First-principles data

formula, space group, method, result
trigonal Cs3As2Cl9, P-3m1, r2SCAN+rVV10, As–Cl nearest-neighbor distance 2.34 angstrom; Cs–Cl nearest-neighbor distance 3.58 angstrom
hexagonal Zr3ZnAl3Ge2, P-62m, r²SCAN, Zn–Al nearest-neighbor distance 2.58 angstrom; Al–Ge nearest-neighbor distance 2.61 angstrom; Zr–Zn nearest-neighbor distance 2.70 angstrom
hexagonal Y8Ir, P-62m, r²SCAN, Y–Ir nearest-neighbor distance 2.85 angstrom; shortest Y–Y distance 3.40 angstrom
tetragonal V7Si, I4/mmm, r²SCAN, shortest V–V distance 2.54 angstrom; V–Si nearest-neighbor distance 2.59 angstrom